| crystal | case | theory | remark | result |
|---|---|---|---|---|
| gas-phase reaction Al(CH3)3 + cyclo[NHSiH2NHSiH2] → Al(cyclo[NSiH2NHSiH2])(CH3)2 + CH4 | second reactant: a molecular model of a silazane ring of two Si; surface modeled: silicon nitride | r²SCAN-D4//ωB97X-D3(BJ) | not checked against measurements; a structure keeps a stray imaginary mode | enthalpy of reaction at 298 K -126.7 kJ mol⁻¹ |
| gas-phase ligand-exchange reaction Nb(CH<sub>3</sub>)<sub>3</sub>Cl<sub>2</sub> + SiH<sub>2</sub>Cl<sub>2</sub> → Nb(CH<sub>3</sub>)<sub>2</sub>Cl<sub>3</sub> + SiH<sub>2</sub>ClCH<sub>3</sub> | - | PBE0-D3(BJ)//ωB97X-D3(BJ) | not checked against measurements | enthalpy of reaction at 298 K -65.9 kJ mol⁻¹ |
| gas-phase reaction Ba(OEt)2 → Ba(OH)(OEt) + C2H4 | - | PBE0-D3(BJ) | not checked against measurements | reaction enthalpy at 298 K 72.0 kJ mol⁻¹; molar reaction entropy Δ_rS_m at 298 K and 1 bar 160 J/(mol K) |
| gas-phase reaction CH3NC(CH3)NCH2 → CH3CNCH3 + CH2N | - | rev-vdW-DF2//PBE0-D3(BJ) | not checked against measurements | reaction enthalpy at 298 K 304.4 kJ mol⁻¹ |
| gas-phase reaction WO(OiPr)4 → WO(OH)(OiPr)3 + propene | - | ωB97M(2)//PBE0-D3(BJ) | not checked against measurements | reaction enthalpy at 298 K 78.2 kJ mol⁻¹ |
| gas-phase reaction SbH2(iPr) → SbH3 + propene | - | ωB97M-V//PBE0-D3(BJ) | not checked against measurements | reaction enthalpy at 298 K 87.9 kJ mol⁻¹; ΔG (298 K, 1 bar) 44 kJ mol⁻¹; ΔG (500 K, 1 bar) 13 kJ mol⁻¹; ΔG (700 K, 1 bar) -16 kJ mol⁻¹ |
| the gas-phase reaction CH3C(CH3)NH → CH3CNH + CH3 | - | ωB97M(2)//PBE0-D3(BJ) | - | reaction enthalpy at 298 K 375.4 kJ mol⁻¹ |
| gas-phase reaction PH2(nPr) → PH3 + propene | - | ωB97M(2)//PBE0-D3(BJ) | not checked against measurements | reaction enthalpy at 298 K 91.6 kJ mol⁻¹ |